Computed values

Re at the Cu(111)/Ru(0001) coincidence interface (most stable site, one solute atom per 0.72 nm², matched at 13:12 surface cells, rotated by 16.1°, Ru strained by -2.7% and -2.7%) was studied in r2SCAN meta-GGA (remark: an idealized interface, with no sites tried inside the Ru), where its solute-to-nearest-Ru distance for the Re solute equals 2.46 angstrom, its solute-to-nearest-Cu distance for the Re solute equals 2.50 angstrom, its net Bader charge of the Re solute equals 0.14 e and its atomic volume of the Re solute (Voronoi) equals 12.5 Å³.